Task: estimate the r²SCAN's bands fitted to HSE06's (with spin-orbit coupling) result for AgAlTe₂ (space group I4̄2d) (temperature: 600, bands: hse06, carriers: electrons, doping: 19).
Answer: bandgap of the input band structure (HSE06 with SOC) 1.91 eV

Task: estimate the DFT (r2SCAN) result for Ag2GeTe2Se (space group Cmc21).
Answer: theoretical density 5.86 g/cc, ΔE vs. competing phases 31 meV/atom and energy of cohesion 2.90 eV atom⁻¹

Task: estimate the strained cells' levels (r²SCAN, without spin-orbit coupling) result for cubic Cs₂AgBiCl₆.
Answer: electron deformation potential 2.7 eV

Q: What does DFT (r2SCAN) give for TlSc₄Se₃ (space group P6₃/mmc)?
A: The E_form is -1.44 eV atom⁻¹.

Q: What does DFT (r2SCAN) give for a (111)-oriented surface of MnAl₂Si (space group P4₂/mnm) (ISPIN = 1)?
A: The γ_surf is 1.66 J/m^2.

Q: What does HSE06+D3 give for AgBi4Te7 (space group P-3m1)?
A: The E_form is -0.20 eV atom⁻¹.

Task: estimate the r²SCAN+U result for Rb2Fe2TiMo6O24 (space group P-1).
Answer: largest atomic magnetic moment 4.02 Bohr magnetons, saturation magnetization 0.00 T and energy gain of the FM state over the most stable alternative spin configuration -3 meV per magnetic atom

Q: What does hybrid DFT (HSE06) give for Sr-hardystonite (Sr₂ZnSi₂O₇)?
A: The theoretical bandgap energy is 5.82 eV.